Computed values

ordered Hf$_{0.25}$Zr$_{0.25}$Ti$_{0.5}$Si [Pm, No. 6]
functional: PET-OMAD-S (machine-learned potential)
heat of formation: -0.9 eV atom⁻¹